Pt3B in P6322, C substituting for B, 1 in 6 / WC / N(E) within ~0.4 eV of E_F 0.435 states/eV per atom
Ta7Mo in P4/mmm, No. 123, W dopant on a Mo site, substitution level 1/4 / BEEF-vdW / N(E) within ~0.4 eV of E_F 1.208 states/eV per atom
Hf2Si (dihafnium silicide) in I4/mcm, No. 140, Nb dopant on a Hf site, x_Nb = 25% / AM05 / N(E) within ~0.4 eV of E_F 0.457 states/eV per atom
W2TiVO8 in Imm2, No. 44, neutral interstitial O, 36-atom supercell / DFT-PBEsol (remark: doubtful: the cell isn't fully relaxed) / N(E) within ~0.4 eV of E_F 0.437 states/eV per atom / spin polarization ratio near the Fermi energy 14.04 % / total magnetization of the cell 3.427 Bohr magnetons / largest atomic spin magnetic moment 1.183 Bohr magnetons
Ba3LaTe4 in Cmmm, No. 65 / r2SCAN+D3(BJ)-ATM+SOC / N(E) within ~0.4 eV of E_F 0.420 states/eV per atom
PdCuIn4 in I422, No. 97 / PBEsol+SOC / N(E) within ~0.4 eV of E_F 0.395 states/eV per atom
Ba4IrRh3Sb4F4 in I-42m, No. 121 / DFT-PBEsol / N(E) within ~0.4 eV of E_F 0.491 states/eV per atom / enthalpy of mixing ΔH_mix from the P4/nmm end members BaRhSbF and BaIrSbF -0.771 meV atom⁻¹
Ti4C2SbP in P-6m2, No. 187, neutral vacant P site, 32-atom supercell / r2SCAN+SOC / N(E) within ~0.4 eV of E_F 0.518 states/eV per atom
VWMoPd in I4mm, No. 107 / DFT-r2SCAN (remark: doubtful: the average over energy may be far from the value at the Fermi level itself, and can even change the other way) / N(E) within ~0.4 eV of E_F 0.670 states/eV per atom
Ca4Ru4B3C in I4mm, No. 107 / DFT-r2SCAN / N(E) within ~0.4 eV of E_F 0.526 states/eV per atom / G_H 30.85 GPa / Young's modulus E in the Hill approximation 75.92 GPa / enthalpy of mixing ΔH_mix from the P4/nmm end members CaRuB and CaRuC -6.215 meV atom⁻¹
W2Mo in C2/m, No. 12, Ta dopant on a W site (next to 6 Mo and 2 W), substitution level 1/16 / vdW-DF-C09 / N(E) within ~0.4 eV of E_F 0.499 states/eV per atom
Pd2B in Pnnm, No. 58, N dopant on a B site, substitution level 1/8 / HISS / N(E) within ~0.4 eV of E_F 0.188 states/eV per atom
ordered Mg0.75Zn0.25Cu2 in Cm, No. 8, Ag dopant on a Cu site (site 3 of 4), substitution level 1/24 / DFT-HSE06 / N(E) within ~0.4 eV of E_F 0.292 states/eV per atom
CrTiZrN3 in I4mm, No. 107, neutral antisite Cr on the Zr sublattice, 30-atom supercell / DFT (LDA) / N(E) within ~0.4 eV of E_F 0.409 states/eV per atom / spin polarization ratio near the Fermi energy -0.55 % / total magnetization of the cell 14.06 Bohr magnetons / largest atomic spin magnetic moment 2.374 Bohr magnetons
Ti2NbRuAl4 in Pmmm, No. 47, neutral antisite Ti on the Al sublattice (next to 4 Al, 4 Nb and 4 Ti), 32-atom supercell / r2SCAN-L / N(E) within ~0.4 eV of E_F 0.679 states/eV per atom
Mg3AuN in Pm-3m, Se substituting for N, 1 in 8 / DFT-PBEsol / N(E) within ~0.4 eV of E_F 0.317 states/eV per atom
Ta5AlSi2 in I4/mcm, No. 140, Ge dopant on a Si site, x_Ge = 25% / DFT-HSE06 / N(E) within ~0.4 eV of E_F 0.210 states/eV per atom
BaPdNiGa in R3m / r2SCAN+SOC / N(E) within ~0.4 eV of E_F 0.519 states/eV per atom
CaRuFeP2 in I-4m2, No. 119, neutral antisite Ru on the P sublattice, 25-atom supercell / DFT-r2SCAN (remark: doubtful) / N(E) within ~0.4 eV of E_F 0.528 states/eV per atom / spin polarization ratio near the Fermi energy -3.24 % / total magnetization of the cell 2.236 Bohr magnetons / largest atomic spin magnetic moment 2.038 Bohr magnetons
TaV2Ge6 in C222, No. 21 / DFT-PBEsol / N(E) within ~0.4 eV of E_F 0.457 states/eV per atom
Ca5Cu2Cd in I4/mcm, No. 140, neutral vacant Cd site, 32-atom supercell / SG4 / N(E) within ~0.4 eV of E_F 0.740 states/eV per atom
ScGe3 in Cmcm, No. 63, neutral vacant Sc site, 32-atom supercell / DFT-r2SCAN / N(E) within ~0.4 eV of E_F 0.374 states/eV per atom
TiW5Cu2 in P-4m2 / DFT-PBEsol / N(E) within ~0.4 eV of E_F 1.010 states/eV per atom
Ni2B in I4/mcm, Ge substituting for Ni, 1 in 16 / r2SCAN+rVV10 / N(E) within ~0.4 eV of E_F 0.500 states/eV per atom
SrPt2GaAl in I-4m2, No. 119, Co dopant on a Pt site, substitution level 1/10 / DFT-r2SCAN / N(E) within ~0.4 eV of E_F 0.483 states/eV per atom
Cs2TaBrCl3I2 in Fmm2, No. 42 / DFT-HSE06 (remark: doubtful: a missing or small moment may come from starting with too little spin, or none) / N(E) within ~0.4 eV of E_F 0.349 states/eV per atom
Nb2GaC MAX phase in P63/mmc / DFT-HSE06 / N(E) within ~0.4 eV of E_F 0.315 states/eV per atom
Ti3AuAl2 in P4/mmm / rSCAN / N(E) within ~0.4 eV of E_F 0.842 states/eV per atom
Ca4HfNb3N8 in R-3m, No. 166 / mBEEF / N(E) within ~0.4 eV of E_F 0.297 states/eV per atom
FeNi4Zn3 in P4/mmm, No. 123, Pt dopant on a Ni site (next to 4 Ni and 8 Zn), x_Pt = 25% / LDA (VWN) / N(E) within ~0.4 eV of E_F 0.570 states/eV per atom / spin polarization ratio near the Fermi energy -35.75 % / total magnetization of the cell 3.432 Bohr magnetons / largest atomic spin magnetic moment 2.649 Bohr magnetons
Y2Pt9Ag in P4/mmm / HISS / N(E) within ~0.4 eV of E_F 0.609 states/eV per atom
La2Fe2In in P4/mbm, No. 127 / DFT-PBEsol / N(E) within ~0.4 eV of E_F 1.028 states/eV per atom / spin polarization ratio near the Fermi energy -28.49 % / largest atomic spin magnetic moment 1.808 Bohr magnetons